DFT results

r²SCAN run on Sc₄VRu₅ (P4/mmm), v_{Ru}⁰ defect (site 1 of 3), 40-atom cell, from the pure elements finished: E_f = 1.0 eV
WC run on La₂ZnCdSi₂ (C2) finished: average DOS within approximately ±0.4 eV of the Fermi level = 0.659 states/eV per atom
GGA-PBEsol run on Nb₃ReSe₈, V_{Se}⁰ defect (site 3 of 4) in a sheet, 36-atom cell, from the pure elements finished: E_f = 2.5 eV
r²SCAN run on tetragonal Heusler FeRh₂Sn, V_{Fe}⁰ defect, 32-atom cell finished: mean outward displacement of first-shell atoms from the defect site = 0.010 Å, maximum host-atom displacement Δr_max = 0.129 Å
vdW-DF3-opt1 run on CdHg₄S₂Se₃(100) slab (I4̄m2), 8.5 Å film finished: calculated VBM–CBM gap = 0.6 eV
r2SCAN+SOC run on TiPd₇Cu₄ (P3̄m1) finished: average DOS within approximately ±0.4 eV of the Fermi level = 0.602 states/eV per atom
GGA-PBEsol run on Ca₂Ti₂SnO₈ (C2/m) finished: volume = 13 Å³ per atom
r2SCAN+rVV10 run on SnO (Pca2₁) finished: ΔH_f = -1.4 eV atom⁻¹; vs experimental value: SnO (P4/nmm): formation enthalpy = -68.4 kcal/mol, or -1.48 eV/atom (single crystal, 298 K)